Computed values

According to HSE06 hybrid DFT, TlFeCl3F (Pm, #6) has a theoretical electronic band gap of 3.2 eV.

According to an optimally tuned hybrid, cubic K3AlF6 has a theoretical electronic band gap of 12.2 eV.

According to r2SCAN meta-GGA, Ho2Cu4Ge3Si (P4mm, #99) (remark: 4f levels left out) has a theoretical electronic band gap of 0.0 eV.

At the r²SCAN+rVV10 level, LiBa2O2Br (P3m1, #156) shows a theoretical electronic band gap of 2.9 eV.

According to r²SCAN+D4, Bi4TeSe2 (R-3m) has a theoretical electronic band gap of 0.0 eV.

At the G0W0 with spin-orbit coupling level, ordered Cs0.5Rb0.5F (P4/mmm, #123) shows a theoretical electronic band gap of 10.3 eV.

According to r²SCAN+rVV10, PbF3 (R-3, #148) has a theoretical electronic band gap of 3.7 eV.

According to r²SCAN+rVV10, Na4TiFe2As4 (I-42m) has a theoretical electronic band gap of 0.4 eV.